According to WC, RbLi2Bi (Pmmn) has a cell volume per atom of 31 Å³/atom. At the PET-MAD-S 1.6 (machine-learned potential) level, Rb4AuCl3 (Pm-3m) shows a cell volume per atom of 37 Å³/atom.